Calculated properties

1. V6N [P-31m]: PET-MAD-S 1.6 (machine-learned potential) energy of formation -0.30 eV/atom
2. Al2Ni [P-3m1]: HSE06 (remark: doubtful: it includes the strain energy of another functional's geometry) energy of formation -0.34 eV/atom
3. CaRhSi5 [P4/mmm]: r2SCAN energy of formation -0.09 eV/atom
4. SnTiS3Se [C2/m]: PET-OMAD-S (machine-learned potential) energy of formation -0.79 eV/atom
5. TeSeO4 [Pmc21]: SevenNet-0+D3(BJ) (machine-learned potential) (remark: doubtful: it relaxed to a cell whose proportions differ from the given one's by over 8%) energy of formation -0.93 eV/atom
6. ZnHg5MgTe7 [R3m]: PBEsol energy of formation -0.27 eV/atom
7. ZrSc2N3 [Immm]: rev-vdW-DF2 energy of formation -2.13 eV/atom
8. CuLaMgP2 [P3m1]: PET-MAD-S 1.6+D3(BJ) (machine-learned potential) energy of formation -1.06 eV/atom
9. W2NbTaBC [P1]: r²SCAN+D3(BJ)-ATM energy of formation -0.36 eV/atom
10. PdPtHfAl [F-43m]: r2SCAN energy of formation -1.00 eV/atom
11. Al2CuMo [P4/mmm]: PET-OMat-S (machine-learned potential) energy of formation -0.23 eV/atom
12. Lu2SrS4 [Fd-3m]: r2SCAN energy of formation -2.34 eV/atom